Relaxed structures from a DFT study of Ga on Si's site near the interface of SiO2 on the polar faces of Al0.25Ga0.75N

They can include metastable forms and reference structures, such as a clean host or a free molecule. Learned potentials proposed many of the starting structures, and made any amorphous part.

A periodic cell (Al40Ga119H12N150O146Si65, net moment 1 μB), relaxed in HSE06:
532
Lattice="11.0371 11.4701 0 -11.9201 11.4701 0 0.8757 -0.6175 24.9292" pbc="T T T"
N -2.983 7.178 0.496
N -9.175 8.836 0.456
N 2.303 8.836 0.455
N -3.424 18.645 0.495
N -6.853 11.062 0.602
N 4.626 11.059 0.598
N -2.074 4.156 0.692
N 3.296 5.713 0.729
N 0.163 6.443 0.714
N -6.054 7.931 0.698
N 5.424 7.928 0.697
N -2.517 15.625 0.698
N 2.855 17.183 0.727
N -0.278 17.912 0.717
N -5.68 16.36 0.757
N 5.8 16.36 0.752
N -1.105 1.131 0.94
N 1.036 3.39 0.861
N -0.722 9.562 0.854
N -3.695 10.321 0.86
N 7.786 10.316 0.855
N -10.036 11.881 0.878
N 1.442 11.881 0.879
N -1.549 12.603 0.943
N -4.696 13.372 0.884
N 6.785 13.371 0.877
N 0.593 14.86 0.861
N -1.162 21.03 0.852
N -7.785 14.161 0.964
N 3.693 14.161 0.961
Ga -1.183 7.71 1.24
Ga -7.383 9.298 1.224
Ga 4.096 9.296 1.223
Ga -1.625 19.18 1.239
Ga -0.322 4.697 1.346
Ga -3.448 5.406 1.254
Ga 1.923 7.03 1.274
Ga -4.258 8.51 1.315
Ga 7.221 8.507 1.313
Al -10.423 10.061 1.287
Al 1.054 10.061 1.287
Ga -8.174 12.315 1.324
Ga 3.306 12.314 1.32
Ga -0.765 16.166 1.349
Ga -3.891 16.875 1.259
Ga 1.482 18.5 1.273
Ga -2.465 2.392 1.412
Ga 2.789 3.971 1.435
Al 5.02 6.17 1.385
Al -1.991 10.853 1.444
Al 9.489 10.852 1.441
Ga -5.127 11.553 1.364
Ga 6.354 11.551 1.356
Ga -2.908 13.862 1.419
Ga 2.347 15.44 1.43
Al 4.579 17.64 1.381
Al 0.594 1.652 1.466
Al 0.151 13.121 1.467
Ga -6.011 14.638 1.513
Ga 5.469 14.637 1.504
N -3.442 5.449 3.242
N -1.204 7.718 3.216
N -7.372 9.226 3.225
N 4.107 9.224 3.222
N 1.102 9.98 3.204
N -3.885 16.918 3.249
N -1.646 19.188 3.217
N 0.662 21.451 3.205
N 0.628 1.643 3.328
N -0.308 4.69 3.29
N 5.006 6.217 3.285
N 1.972 7.011 3.258
N -4.319 8.483 3.262
N 7.159 8.481 3.261
N -2.035 10.793 3.316
N 9.446 10.792 3.313
N -5.146 11.558 3.314
N 6.335 11.556 3.305
N -8.193 12.324 3.295
N 3.287 12.322 3.291
N 0.184 13.112 3.329
N -0.752 16.159 3.294
N 4.565 17.687 3.28
N 1.53 18.481 3.259
N 2.809 3.997 3.368
N -2.947 13.874 3.361
N 8.534 13.874 3.354
N -6.011 14.674 3.424
N 5.47 14.674 3.414
N 2.365 15.466 3.362
Ga 1.03 3.436 3.949
Ga -2.086 4.209 3.925
Al 3.261 5.749 3.914
Ga 0.166 6.481 3.878
Ga -2.965 7.22 3.895
Al -6.055 7.986 3.865
Al 5.423 7.986 3.869
Al 2.385 8.756 3.882
Ga -0.698 9.499 3.862
Ga -3.818 10.272 3.921
Ga 7.661 10.271 3.915
Ga -6.905 11.018 3.923
Ga 4.576 11.015 3.917
Ga -9.97 11.795 3.879
Ga 1.509 11.795 3.876
Ga -1.597 12.591 3.932
Ga 9.883 12.591 3.928
Ga 3.682 14.125 3.943
Ga 0.589 14.905 3.946
Ga -2.529 15.678 3.933
Al -5.602 16.445 3.926
Al 5.88 16.444 3.918
Al 2.82 17.217 3.909
Ga -0.277 17.95 3.877
Ga -3.407 18.691 3.896
Al 1.943 20.226 3.884
Ga -1.137 20.968 3.862
Ga -4.71 13.342 3.978
Ga 6.77 13.341 3.967
Ga -7.799 14.124 3.953
N 3.23 5.756 5.817
N -2.956 7.244 5.845
N -6.065 8.023 5.776
N 5.413 8.024 5.781
N 2.404 8.735 5.804
N -0.71 9.511 5.808
N -9.982 11.806 5.824
N 1.496 11.807 5.822
N -5.599 16.442 5.821
N 5.885 16.441 5.811
N 2.789 17.221 5.81
N -3.398 18.715 5.848
N 1.96 20.205 5.81
N -1.146 20.977 5.81
N 0.995 3.442 5.879
N -2.036 4.212 5.87
N 0.187 6.451 5.852
N -3.855 10.307 5.879
N 7.625 10.304 5.872
N -6.881 11.006 5.887
N 4.601 11.001 5.88
N -1.606 12.578 5.868
N 9.878 12.578 5.863
N -4.729 13.308 5.915
N 6.751 13.306 5.9
N -7.808 14.118 5.892
N 3.674 14.12 5.879
N 0.553 14.908 5.877
N -2.481 15.68 5.883
N -0.258 17.918 5.851
Al 1.927 6.985 6.427
Al -7.338 9.251 6.443
Ga 1.053 10.022 6.443
Ga 9.432 10.776 6.445
Al 1.485 18.447 6.419
Ga 0.612 21.498 6.45
Ga 0.616 1.62 6.468
Ga 2.779 3.959 6.458
Al -0.295 4.696 6.451
Ga -3.399 5.461 6.511
Ga 5.007 6.247 6.504
Ga -1.177 7.742 6.458
Ga -4.305 8.502 6.492
Ga 7.172 8.505 6.496
Al 4.137 9.249 6.451
Ga -2.048 10.777 6.454
Al -5.156 11.553 6.487
Al 6.326 11.553 6.476
Ga -8.223 12.308 6.479
Ga 3.264 12.309 6.46
Ga 0.17 13.088 6.464
Ga -2.939 13.861 6.464
Ga 8.542 13.865 6.452
Ga -6.027 14.657 6.49
Ga 5.458 14.655 6.479
Ga 2.338 15.424 6.451
Al -0.734 16.162 6.452
Ga -3.846 16.935 6.513
Ga 4.569 17.711 6.492
Ga -1.619 19.21 6.459
N -0.296 4.664 8.334
N 1.927 6.968 8.331
N -0.73 16.127 8.336
N 1.486 18.422 8.322
N 0.648 1.574 8.41
N 2.809 3.92 8.393
N -1.207 7.769 8.401
N -7.306 9.227 8.354
N 4.166 9.225 8.365
N 1.056 10.082 8.392
N -2.045 10.767 8.398
N 9.44 10.759 8.381
N -5.163 11.573 8.384
N 6.324 11.572 8.37
N -8.25 12.35 8.436
N 3.243 12.354 8.406
N 0.195 13.036 8.411
N -2.942 13.846 8.396
N 8.538 13.85 8.369
N -6.057 14.694 8.447
N 5.428 14.694 8.431
N 2.364 15.378 8.386
N -1.647 19.232 8.408
N 0.62 21.556 8.414
N -3.444 5.438 8.46
N 5.056 6.244 8.498
N -4.351 8.475 8.453
N 7.129 8.477 8.462
N -3.893 16.914 8.463
N 4.615 17.704 8.481
Ga 0.115 6.462 8.934
Ga 2.365 8.772 8.944
Al -7.809 14.145 8.94
Al 3.681 14.143 8.924
Ga -0.325 17.925 8.934
Ga 1.936 20.224 8.903
Ga 1.03 3.387 9.031
Ga -2.063 4.161 9.011
Ga 3.268 5.689 9.034
Ga -3.826 10.271 9.007
Ga 7.658 10.278 8.996
Ga -6.92 11.031 9.019
Ga 4.567 11.033 9.004
Al -9.971 11.831 9.034
Al 1.524 11.82 8.992
Ga -1.61 12.56 8.975
Ga 9.867 12.566 8.964
Ga -4.724 13.373 9.019
Ga 6.769 13.375 9.012
Ga 0.593 14.84 9.041
Ga -2.504 15.647 8.99
Ga 2.835 17.142 9.023
Ga -2.968 7.234 9.094
Al -6.066 7.995 9.129
Ga -0.698 9.532 9.087
Al -5.607 16.421 9.136
Al 5.881 16.415 9.128
Ga -3.413 18.707 9.106
Ga -1.146 20.999 9.073
Al 5.414 8.007 9.15
N -7.837 14.187 10.779
N 3.657 14.193 10.764
N 1.907 20.146 10.836
N -2.045 4.099 10.922
N 0.149 6.48 10.855
N 2.315 8.718 10.881
N -3.808 10.269 10.917
N 7.695 10.285 10.912
N 1.592 11.845 10.883
N -1.621 12.539 10.936
N 9.859 12.576 10.866
N -2.488 15.59 10.896
N -0.288 17.937 10.858
N 0.991 3.302 10.975
N 3.19 5.73 11.017
N -2.955 7.234 11.032
N -6.952 11.012 11.013
N 4.544 11.015 10.994
N -9.938 11.843 10.983
N -4.664 13.382 10.981
N 6.819 13.379 10.957
N 0.547 14.73 10.991
N 2.756 17.174 11.007
N -6.166 8.056 11.099
N 5.33 8.082 11.139
N -0.665 9.565 11.06
N -5.613 16.399 11.099
N 5.876 16.395 11.086
N -3.394 18.704 11.051
N -1.097 21.033 11.076
Al 1.862 6.973 11.176
Al 1.432 18.408 11.156
Ga 3.354 12.45 11.4
Al 0.545 1.532 11.542
Ga -0.282 4.668 11.514
Ga 9.432 10.823 11.535
Ga -5.131 11.567 11.522
Ga 6.354 11.581 11.509
Ga -8.135 12.453 11.462
Al 8.583 13.832 11.537
Al -2.9 13.864 11.452
Ga -0.713 16.112 11.51
Ga 2.74 3.894 11.647
Ga -4.304 8.509 11.646
Al -7.546 9.313 11.636
Ga -10.308 10.036 11.559
Ga -2.075 10.76 11.62
Al 0.158 12.923 11.555
Ga 5.389 14.548 11.577
Ga -6.11 14.553 11.586
Ga 2.309 15.34 11.645
Ga -3.316 5.402 11.659
Ga -1.151 7.734 11.716
Ga 7.206 8.543 11.68
Al 3.914 9.343 11.651
Ga 1.117 10.139 11.669
Ga -3.768 16.875 11.661
Ga -1.589 19.191 11.739
Ga 4.96 6.224 11.796
Ga 4.53 17.674 11.784
O 0.121 11.898 13.008
O -6.823 13.482 13.046
O 4.681 13.511 13.039
O -2.127 13.564 13.026
O -8.801 9.704 13.092
O 2.708 9.754 13.125
O 0.239 0.938 13.156
H 2.807 3.776 13.169
O -0.083 5.139 13.249
H -0.976 7.84 13.241
O 8.881 13.601 13.228
H 2.358 15.245 13.17
O -0.537 16.586 13.242
O -4.948 11.445 13.292
O 6.495 11.394 13.277
H -1.395 19.284 13.262
O -2.768 5.263 13.372
O -4.21 8.84 13.436
O 7.529 8.918 13.446
O -3.228 16.61 13.369
O 4.978 6.068 13.624
O -2.44 10.782 13.627
O 4.576 17.534 13.612
O 9.085 11.04 13.709
Si 9.863 12.549 13.935
Si -4.046 10.329 14.002
Si 7.501 10.412 14.026
Ga -1.287 12.195 14.118
Si -1.381 5.236 14.182
Si -1.835 16.591 14.177
Si 4.789 13.774 14.645
O 3.273 7.707 14.66
Si -8.463 9.303 14.681
Si 3.021 9.291 14.697
Si -6.691 13.76 14.653
O 2.934 19.215 14.669
O -5.519 14.904 14.781
O 5.967 14.904 14.809
O -7.141 10.169 14.911
Si 4.142 6.367 14.967
O 4.408 10.047 14.95
Si 3.774 17.858 14.969
O 3.315 14.223 15.146
O -1.768 15.252 15.088
O -1.3 3.997 15.212
O 3.009 5.227 15.234
O -1.359 6.544 15.175
O -8.164 14.189 15.166
O 2.62 16.748 15.247
O -1.795 17.867 15.205
O -0.835 1.454 15.467
O -4.581 10.439 15.539
O 6.939 10.494 15.551
O -6.247 12.528 15.587
O 5.178 12.502 15.55
O 1.175 3.222 15.664
O -0.991 12.833 15.734
O 0.748 14.846 15.704
Si 2.7 3.75 15.82
O -9.604 9.532 15.803
O 1.892 9.566 15.825
Si 2.3 15.276 15.829
O -3.683 5.574 15.919
Si -6.098 10.949 15.861
Si 5.396 10.939 15.859
O -4.166 17.054 15.901
Si -0.389 2.943 15.991
Si -0.777 14.403 16.043
Si -4.796 15.546 16.087
Si 6.716 15.538 16.101
O -6.355 6.577 16.34
O 5.051 6.575 16.335
Si -2.494 6.655 16.301
Si -2.948 18.094 16.296
O -2.814 8.25 16.531
O 8.701 8.232 16.489
O -0.55 9.658 16.641
O -0.985 21.134 16.663
O -3.773 14.492 16.752
O 7.729 14.464 16.754
Si 0.976 9.406 17.167
O -5.991 15.741 17.164
O 5.535 15.737 17.195
Si 0.542 20.861 17.163
O 2.957 3.805 17.392
Si -1.994 9.389 17.354
Si 9.489 9.371 17.351
O -6.564 10.587 17.357
O 4.939 10.603 17.364
O 2.603 15.291 17.394
O -0.817 3.043 17.561
O -2.871 10.73 17.619
O 8.607 10.706 17.637
O -1.288 14.666 17.576
Si 5.587 5.769 17.671
Si 5.197 17.241 17.684
O -1.967 6.174 17.755
O -2.461 17.628 17.765
O 1.087 7.951 17.92
O 0.644 19.408 17.919
Si -2.365 2.951 18.079
Si -2.828 14.468 18.078
O -10.01 10.535 18.225
O 1.432 10.55 18.239
O -4.51 6.279 18.511
O 6.914 6.284 18.503
O 4.383 5.644 18.728
O 3.988 17.134 18.742
Si 3.126 4.619 18.752
O -2.973 13.063 18.84
Si 2.734 16.103 18.759
O -2.038 20.357 18.849
Si -3.003 5.767 18.932
O -1.575 8.929 18.852
Si -6.52 11.031 18.91
Si 4.963 11.033 18.918
Si -3.422 11.525 18.943
O 8.492 13.038 18.871
Si -3.503 17.245 18.943
O 1.828 5.555 18.991
Si 8.057 11.497 18.966
O 1.423 17.023 18.984
O -2.845 4.154 19.069
O -7.415 12.372 19.119
O 4.072 12.377 19.123
O -3.362 15.632 19.09
O -4.996 11.442 19.166
O 6.486 11.421 19.202
Si 1.397 7.085 19.283
Si 0.957 18.541 19.281
Si -10.211 11.098 19.746
O 3.397 3.437 19.807
O -6.999 9.745 19.798
O 4.474 9.746 19.796
Si 1.259 11.111 19.763
O 2.98 14.916 19.814
O 2.112 1.179 19.95
O 2.631 7.829 20.009
O 1.68 12.659 19.96
O 2.176 19.302 20.015
Si -8.327 13.33 20.074
Si 3.163 13.336 20.079
Si 9.978 9.825 20.177
Si -1.508 9.856 20.188
O 11.216 10.849 20.156
O -0.267 10.877 20.202
O -2.536 6.485 20.294
O 0.122 6.924 20.291
O -2.799 10.805 20.254
O 8.688 10.772 20.27
O -3.011 17.966 20.296
O -0.33 18.349 20.271
Si -8.187 9.12 20.717
Si 3.29 9.121 20.718
O -9.307 10.281 20.803
O 2.167 10.278 20.804
Si -1.275 7.141 21.067
Si -1.721 18.588 21.057
O -1.441 8.732 21.325
O -1.848 20.181 21.322
O -7.58 13.364 21.502
O 3.905 13.365 21.509
O -6.122 11.226 22.105
O 5.358 11.223 22.107
O -7.83 8.667 22.242
O 3.649 8.669 22.243
O -1.368 6.481 22.576
Si -6.675 12.637 22.601
Si 4.808 12.635 22.605
O -1.816 17.93 22.567
O 5.365 4.211 23.234
O -5.329 8.642 23.182
O 6.155 8.637 23.179
O 4.925 15.681 23.231
O 0.003 4.29 23.295
O 1.576 7.311 23.256
O -0.437 15.756 23.303
O 1.134 18.78 23.257
O -1.262 1.923 23.389
O -2.691 4.106 23.394
O 2.767 4.703 23.356
O -4.072 6.263 23.407
O -5.487 13.421 23.382
O -1.706 13.392 23.394
O 5.994 13.419 23.385
O -3.134 15.575 23.401
O 2.327 16.174 23.353
O -4.515 17.728 23.408
O 1.554 0.872 23.521
Ga -5.452 10.381 23.54
Ga 6.028 10.375 23.538
O 1.112 12.344 23.523
O 4.681 6.619 23.558
O -2.747 8.336 23.584
O 8.742 8.329 23.575
Si 2.715 8.38 23.558
O 10.343 10.348 23.644
O -3.709 10.912 23.593
O 7.771 10.905 23.59
O 4.242 18.09 23.557
Si 2.274 19.849 23.557
Ga 1.205 5.572 23.689
Si -2.517 6.752 23.687
O -9.456 9.862 23.687
O 2.021 9.862 23.688
O -1.137 10.349 23.65
O -7.789 12.129 23.742
O 3.69 12.126 23.744
Ga -4.897 15.192 23.735
Ga 6.584 15.193 23.73
Ga 0.765 17.041 23.691
Si -2.958 18.214 23.683
Si -1.262 3.466 23.805
Si -1.705 14.935 23.81
Ga -0.192 0.592 23.889
Si 4.214 5.082 23.858
Si -5.321 7.239 23.852
Si 6.157 7.236 23.852
Ga -0.634 12.063 23.892
Si 3.774 16.553 23.855
Si -2.61 9.858 24.022
Si 8.872 9.852 24.016
Si -9.194 11.413 24.05
Si 2.284 11.413 24.05
H 1.941 2.753 24.767
H 0.099 9.044 24.765
H -3.857 12.724 24.79
H 7.624 12.723 24.782
H 1.494 14.222 24.767
H -0.34 20.512 24.763
H -6.812 13.579 24.881
H 4.665 13.578 24.878
